DFT results

compound  symmetry  system  theory  remark  substitution energy [eV]
hexagonal W2MoN3  P-6m2  carbon at the nitrogen position (next to 6 W), under +2% of biaxial strain in the (0001) plane, 1 in 12  r²SCAN  -  -0.95
hexagonal Sr6GaN5  P6_3/mcm  oxygen at the nitrogen position (3-fold site), 1 in 10  PBEsol  doubtful: it includes the strain energy of another functional's geometry  -2.96
4H hexagonal silver  -  substitutional platinum dopant (site 2 of 2), 1 in 36  PET-OMAD-S (machine-learned potential)  -  0.01
chalcopyrite LiInTe2  I-42d  Sn substituting for In, 1 in 8  PBE  doubtful: it includes the strain energy of another functional's geometry  1.09
tetragonal ScBSe3  I-4m2  silicon at the boron position, under -1.5% of biaxial strain in the (001) plane (on the ordered crystal's own axes), 1 in 5  SevenNet-0 (machine-learned potential)  -  -1.18
monoclinic ordered Sc0.5In0.25Al0.25N  C2/m  lead at the scandium position, 1 in 8  MACE-MPA-0 (machine-learned potential)  -  7.00
monoclinic Si2GeN4  P2_1/m  oxygen at the nitrogen position (site 2 of 4), 1 in 16  WC  doubtful: it includes the strain energy of another functional's geometry  0.64
wurtzite AlP  P63mc  Ge substituting for P, 1 in 18  PBEsol  -  2.44
BiSbSe2Te  -  P substituting for Te in a sheet, 1 in 7  r2SCAN+D3(BJ)-ATM  doubtful: it includes the strain energy of another functional's geometry  1.20
FeB-type LaSi  Pnma  As substituting for Si, 1 in 16  PET-MAD-S 1.6 (machine-learned potential)  -  -0.86
HfZrC2  R-3m  P substituting for C, 1 in 14  r²SCAN  -  0.21
Zr3CN2  P-1  B substituting for C, 1 in 4  PBEsol  doubtful: it includes the strain energy of another functional's geometry  0.87
B4 magnesium oxide  -  aluminum at the magnesium position, 1 in 18  PET-MAD-S 1.6 (machine-learned potential)  -  0.05
C54 titanium disilicide  -  tungsten at the titanium position, 1 in 12  RPBE  doubtful: it includes the strain energy of another functional's geometry  0.57
triclinic Ga5AlP3As3  P1  germanium at the arsenic position (next to 4 Ga), 1 in 9  PET-OMat-S+D3(BJ) (machine-learned potential)  -  1.11
trigonal YScAlN3  P3m1  sulfur at the nitrogen position (next to 3 Al and 3 Sc), 1 in 12  r²SCAN  doubtful: it includes the strain energy of another functional's geometry  1.18